First-principles data

Q: What does PBEsol give for Hf4NiSn [P4/mcc, No. 124]?
A: The density of electronic states g(E) within roughly 0.4 eV on either side of the Fermi level is 1.075 states/eV per atom, the Hill-averaged shear modulus GH is 45.21 GPa, the Hill Young's modulus EH is 121.2 GPa, the stiffness matrix element C11 is 189.6 GPa, the stiffness matrix element C12 is 105.0 GPa and the stiffness matrix element C13 is 92.40 GPa.

Q: What does HSE06 give for V_Ti^0 (site 3 of 4) in Ti3Se5 [P-1, No. 2] (32-atom cell)?
A: The density of electronic states g(E) within roughly 0.4 eV on either side of the Fermi level is 0.353 states/eV per atom.

Task: estimate the PBEsol result for Fe5Co7Pt2 [C2/m] (remark: doubtful: it relaxed to a cell whose proportions differ from the given one's by over 8%).
Answer: density of electronic states g(E) within roughly 0.4 eV on either side of the Fermi level 0.864 states/eV per atom, degree of spin polarisation around EF -46.43 % and largest on-site spin moment 2.755 μB

Q: What does PBEsol give for Ba2AgZn3 [Fmmm, No. 69]?
A: The density of electronic states g(E) within roughly 0.4 eV on either side of the Fermi level is 0.697 states/eV per atom.

Task: estimate the HSE06 result for V_Ir^0 in IrCuAl6 [P4/mmm, No. 123] (32-atom cell).
Answer: density of electronic states g(E) within roughly 0.4 eV on either side of the Fermi level 0.297 states/eV per atom

Q: What does PBEsol give for Mo substituting for W in Ta3W [P4/mmm] (1 in 8)?
A: The density of electronic states g(E) within roughly 0.4 eV on either side of the Fermi level is 1.064 states/eV per atom.

Task: estimate the rev-vdW-DF2 result for In substituting for Mo in TaMoN [P4/nmm] (1 in 8).
Answer: density of electronic states g(E) within roughly 0.4 eV on either side of the Fermi level 0.343 states/eV per atom

Task: estimate the r²SCAN+rVV10 result for Ni_Ag in LaYAgZn [F-43m, No. 216] (1 in 8).
Answer: density of electronic states g(E) within roughly 0.4 eV on either side of the Fermi level 0.851 states/eV per atom